Simulation summary

crystal & symmetry & system & theory & remark & result \\
\hline
bixbyite Y$_{2}$O$_{3}$ & - & V$_{\mathrm{O}}$-N$_{\mathrm{O}}$ complex, charge 0, C1 symmetry, atom: the defect's N, with 4 Y as neighbours & DFT (r2SCAN) & - & highest single-atom vibrational wavenumber with all other atoms frozen 588 cm-1; middle principal Einstein frequency of the atom with the rest of the lattice held fixed 460 cm-1; Einstein wavenumber along the softest principal axis (all other atoms fixed) 449 cm-1 \\
monoclinic HfO2 & P21/c & S on O's site next to Y on Hf's site, charge +3, at a 3-fold site of O, C1 symmetry, atom: the defect's S, with 3 O, 3 Hf and 1 Y as neighbours & DFT (r2SCAN) & the structure may be metastable in r2SCAN; may depend on the cell's size and k-points & highest single-atom vibrational wavenumber with all other atoms frozen 493 cm-1; middle principal Einstein frequency of the atom with the rest of the lattice held fixed 412 cm-1; Einstein wavenumber along the softest principal axis (all other atoms fixed) 317 cm-1 \\
2H-AlN & - & Ga$_{\mathrm{Al}}$-C$_{\mathrm{N}}$ complex, charge -1, C3v symmetry, atom: the defect's C, with 3 Al and 1 Ga as neighbours & DFT (r2SCAN) & - & highest single-atom vibrational wavenumber with all other atoms frozen 781 cm-1; middle principal Einstein frequency of the atom with the rest of the lattice held fixed 779 cm-1; Einstein wavenumber along the softest principal axis (all other atoms fixed) 725 cm-1 \\
α-GaN & - & P$_{\mathrm{N}}$-Be$_{\mathrm{Ga}}$ complex, charge +1, C1 symmetry, atom: the defect's Be, with 3 N and 1 P as neighbours & DFT (r2SCAN) & - & highest single-atom vibrational wavenumber with all other atoms frozen 708 cm-1; middle principal Einstein frequency of the atom with the rest of the lattice held fixed 702 cm-1; Einstein wavenumber along the softest principal axis (all other atoms fixed) 482 cm-1 \\
3C-SiC & F$\bar{4}$3m & H$_{\mathrm{i}}$-P$_{\mathrm{Si}}$ complex, 3C polytype, charge 0, C3v symmetry, atom: the defect's H, with 1 P, 3 Si and 3 C as neighbours & DFT (r2SCAN) & the defect has a further local mode, which wasn't calculated & highest single-atom vibrational wavenumber with all other atoms frozen 1427 cm-1; middle principal Einstein frequency of the atom with the rest of the lattice held fixed 1420 cm-1; Einstein wavenumber along the softest principal axis (all other atoms fixed) 1337 cm-1 \\
β-Ga$_{2}$O$_{3}$ & - & point defect Mg$_{\mathrm{Ga}}$, charge -1, at a 6-fold site of Ga, Cs symmetry, atom: the defect's Mg, with 6 O as neighbours & RPBE at r2SCAN's lattice & - & highest single-atom vibrational wavenumber with all other atoms frozen 401 cm-1 \\
diamond (C) & - & H$_{\mathrm{i}}$-N$_{\mathrm{C}}$ complex, charge +1, C3v symmetry, atom: the defect's N, with 1 H and 3 C as neighbours & DFT (r2SCAN) & - & highest single-atom vibrational wavenumber with all other atoms frozen 1007 cm-1; middle principal Einstein frequency of the atom with the rest of the lattice held fixed 897 cm-1; Einstein wavenumber along the softest principal axis (all other atoms fixed) 879 cm-1 \\
theta-Al$_{2}$O$_{3}$ & - & V$_{\mathrm{O}}$-Si$_{\mathrm{Al}}$ complex, charge 0, at a 3-fold site of O, C1 symmetry, atom: the defect's Si, with 3 O and 1 Al as neighbours & PBEsol at r2SCAN's lattice & - & highest single-atom vibrational wavenumber with all other atoms frozen 521 cm-1 \\
zinc-blende InP & - & O$_{\mathrm{P}}$-Be$_{\mathrm{In}}$ complex, charge +2, Cs symmetry, atom: the defect's Be, with 1 O and 2 P as neighbours & DFT (r2SCAN) & - & highest single-atom vibrational wavenumber with all other atoms frozen 825 cm-1; middle principal Einstein frequency of the atom with the rest of the lattice held fixed 524 cm-1; Einstein wavenumber along the softest principal axis (all other atoms fixed) 356 cm-1 \\
h-BN & - & C$_{\mathrm{B}}$-Al$_{\mathrm{B}}$ complex, at the measured lattice, charge 0, C1 symmetry, atom: the defect's C, with 3 N as neighbours & hybrid DFT (HSE06) & - & highest single-atom vibrational wavenumber with all other atoms frozen 1189 cm-1 \\
hexagonal La$_{2}$O$_{3}$ & P$\bar{3}$m1 & Si$_{\mathrm{La}}$-Si$_{\mathrm{La}}$ complex, charge 0, C1 but nearly Cs symmetry, atom: the defect's Si with the shorter distance to its nearest O, with 4 O as neighbours & DFT (r2SCAN) & - & highest single-atom vibrational wavenumber with all other atoms frozen 650 cm-1; middle principal Einstein frequency of the atom with the rest of the lattice held fixed 622 cm-1; Einstein wavenumber along the softest principal axis (all other atoms fixed) 589 cm-1 \\
diamond cubic Si & Fd-3m & S on Si's site, charge +2, Td symmetry, atom: the defect's S, with 4 Si as neighbours & HSE06 at r2SCAN's lattice & - & Einstein frequency along the stiffest axis (all other atoms fixed, 64-site supercell, single k-point) 250 cm-1 \\
HfZrO$_{4}$ & Pc & point defect Mg$_{\mathrm{Hf}}$, polar orthorhombic phase, Hf and Zr in alternate (001) planes, charge -2, C1 symmetry, atom: the defect's Mg, with 7 O as neighbours & DFT (r2SCAN) & - & highest single-atom vibrational wavenumber with all other atoms frozen 313 cm-1; middle principal Einstein frequency of the atom with the rest of the lattice held fixed 274 cm-1; Einstein wavenumber along the softest principal axis (all other atoms fixed) 252 cm-1 \\